Calculated properties

formula; case; method; remark; result
hydroxylated m-HfO2(-111) (2.3 terminal + 2.3 bridging OH nm⁻²) after 3.1 nm⁻² OH → Cl exchanges; one impact of a neutral 50 eV Ar atom, incident normal to the surface, aimed at a point 0.1 Å from the highest Hf atom, on a line 1.87 Å from O at the top and 0.10 Å from Hf 1.0 Å under the top, slab at 0 K; r2SCAN molecular dynamics; "not checked against measurements; the pseudopotentials make the closest collision's repulsion too high; the total energy wasn't well conserved; one trajectory, not a mean"; "exit energy of the reflected Ar 21.74 eV; kinetic energy of reflected argon normalised to its impact energy (E/E0) 43.5 %"
α-cristobalite SiO2(101) with 4.9 Cl per nm²; one impact of a neutral 25 eV Ar atom, incident along the normal, aimed at a point 0.1 Å from the highest Si atom, on a line that passes 0.79 Å from Cl 1.9 Å above the top and 0.10 Å from Si at the top, slab at 0 K; r2SCAN molecular dynamics; "not checked against measurements; one trajectory, not a mean"; "exit energy of the reflected Ar 0.60 eV; kinetic energy of reflected argon normalised to its impact energy (E/E0) 2.4 %; final polar angle of the scattered Ar atom relative to the surface normal 18 degrees; deflection angle of the reflected Ar from its incoming direction 162 degrees"